Calculated properties

formula; case; method; remark; result
amorphous GaF₃ (a-GaF₃); ligand transfer F* + TiCl4 → Cl* + TiFCl3, which hands Cl to a top Ga atom (originally bonded to 5 F), surface area of 1.39 nm² per cell; HSE06-D3(BJ)//r2SCAN+rVV10; "r2SCAN+rVV10 missed its lab check on barriers; a higher saddle may lie on the way; a ligand has nearly transferred in the adsorbed state; a lower path may exist; a more strongly bound state lies off this path; one site of one small amorphous model; the barrier may be largely the molecule's release from another site; the saddle may be that of another motion"; overall barrier (largest rise from any state to a later one, desorption included) 0.67 eV
α-quartz SiO₂(0001) with 9.7 OH per nm², all in geminal Si(OH)2 pairs; etch step (*O)2SiF2 + HF(g) + NH3(g) → (*O)SiF3 + *OH + NH3(g) (HF breaking the Si-O back bond, with NH3 as the proton's relay), surface area of 1.44 nm² per cell; rev-vdW-DF2//r2SCAN+rVV10; "r2SCAN+rVV10 missed its lab check on barriers; a barrierless path may exist; a better way to the gas may need less; a higher saddle may lie on the way; the saddle covers only a later part of the step"; overall barrier (largest rise from any state to a later one, desorption included) 1.60 eV
S in-diffusion at Ru(101̄5) (stepped surface); 1.0 S/nm², most stable surface site → most stable subsurface site within the top 2.15 Å; r2SCAN+rVV10 on rescaled rev-vdW-DF2 geometries; "not checked against measurements; the saddle leads to a state with a displaced host atom"; overall barrier (without zero-point energy) 4.94 eV
inward diffusion of S at the Ti(0001) surface; 1.9 S atoms/nm², from its most stable site up to 2.15 Å deep to that 2.15 to 4.3 Å deep; r2SCAN+rVV10 on rescaled rev-vdW-DF2 geometries; "not checked against measurements; magnetic, but relaxed without spin"; overall barrier (without zero-point energy) 1.59 eV
H-covered Ge(110); reaction CH3(g) + H* → CH4(g) (abstraction by a radical) at a surface Ge atom, A = 1.36 nm² per surface cell; rev-vdW-DF2//r2SCAN+rVV10; "r2SCAN+rVV10 missed its lab check on barriers; no saddle was found"; overall barrier (largest rise from any state to a later one, desorption included) 0.09 eV
amorphous AlOF; ligand transfer F* + Zn(C2H5)2 → C2H5* + ZnF(C2H5), which hands C2H5 to a top Al atom (originally bonded to 4 F and 2 O), 1.39 nm² cell; r2SCAN+rVV10; "this method missed its lab check on barriers; a more strongly bound state lies off this path; one site of one small amorphous model; the ligand ends on another atom; the starting site has a lower form"; overall barrier (largest rise from any state to a later one, desorption included) 2.00 eV
H migration toward the interior of CoSi₂ at its Co/Si-terminated (110) facet; 8 H adatoms per cell (9.9 per nm²), the least tightly bound one going from its lowest-energy adsorbed state to its lowest-energy absorbed state up to 2.15 Å deep, the rest staying on the surface; r2SCAN+rVV10 on rescaled rev-vdW-DF2 geometries; "not checked against measurements; metastable, as a structure with another adatom moved lies lower; the saddle leads to a state with another adatom moved"; overall barrier (without zero-point energy) 1.44 eV
β-Si3N4(0001) with 6.0 NH2 and 6.0 NH per nm²; etch step (*N)2(*NH)Si(OH) + HF(g) + H2O(g) → (*N)2SiF(OH)···*NH2 + H2O(g) (HF adding across the Si-N back bond (to *NH), with H2O as the proton's relay), 1.50 nm² cell; r2SCAN+rVV10; "this method missed its lab check on barriers; a better way to the gas may need less; a proton is already shared or passed in the adsorbed state"; overall barrier (largest rise from any state to a later one, desorption included) 2.01 eV
hydroxylated monoclinic HfO₂(1̄11) with 2.3×10¹⁴ cm⁻² terminal and 2.3×10¹⁴ cm⁻² bridging OH groups; reaction O-H* + ZrCp(NMe2)3 → O-Zr(C5H5)(NMe2)2* + HNMe2 (first ligand exchange), A = 1.31 nm² per surface cell; RPBE//r2SCAN+rVV10; "r2SCAN+rVV10 missed its lab check on barriers; no saddle was found; the barrier from the intact adsorbed state is unknown; the path ends above the lowest product, and the step's own rise may be far lower"; overall barrier (largest rise from any state to a later one, desorption included) 0.30 eV
HfF4(100) with one added HfF4 unit; ligand transfer F* + HCl → Cl* + HF, which hands Cl to the added Hf atom (originally bonded to 6 F), 1.52 nm² cell; rev-vdW-DF2//r2SCAN+rVV10; "r2SCAN+rVV10 missed its lab check on barriers; a more strongly bound state lies off this path"; overall barrier (largest rise from any state to a later one, desorption included) 0.77 eV
N migration toward the interior of NiSi at its Ni/Si-terminated (010) facet; axis convention b < a < c, the least-bound N of an adlayer with θ(N) = 10.4 nm⁻² (6 per cell), other N atoms remaining on the surface, hop from the preferred adsorption site to the preferred site 0–2.15 Å deep; rev-vdW-DF2; "not checked against measurements; a lower route may have been missed; the saddle leads to a state with a displaced host atom"; "overall barrier (without zero-point energy) 1.47 eV; zero-point correction to the barrier -0.02 eV; rate prefactor (300 °C) 7.6e+12 s⁻¹"
outward hopping of B atoms at the Al-terminated (001) facet of θ-CuAl₂; 1.4 B nm⁻², initial state: lowest-energy site 2.15–5 Å deep, final state: lowest-energy site ≤ 2.15 Å deep; BEEF-vdW on rescaled rev-vdW-DF2 geometries; not checked against measurements; overall barrier (without zero-point energy) 0.56 eV